Simulation summary

PBE+U gives FeMnO6Y2 (Fm-3m) a density of states N(E) averaged over approximately E_F ± 0.2 eV of 0.355 states/eV per atom, a spin polarization ratio near the Fermi energy of -13.12 % and a maximum local spin moment of 3.964 Bohr magnetons.